Simulation summary

Experimentally, Cr5Ge3 (I4/mcm) has a = 9.41, c = 4.78 Å (tetragonal). r2SCAN+D3 predicts that Cr5Ge3 in I4/mcm, tetragonal has an a-axis length of 9.659 Å and a c of 4.913 Å.

Experiment gives MoO3 (Pnma) a band gap of 2.9 eV (crystalline). HSE06 predicts that alpha-MoO3 in Pnma, orthorhombic (based on the r²SCAN-rVV10 crystal structure) (remark: it relaxed far from the starting structure) has a computed electronic band gap of 3.28 eV.